DFT results

Crystal; Symmetry; Functional; Result
orthorhombic lanthanum ferrite; -; Meep, on r2SCAN+U with the gap of HSE06; "polarization extinction ratio (PER) of the wire grid at 365 nm 0.3 dB; 365 nm transmittance as a wire-grid polarizer 96 %"
hexagonal Mg1 Mn2; P6₃/mmc; r²SCAN; average volume per atom 17 Å³ per atom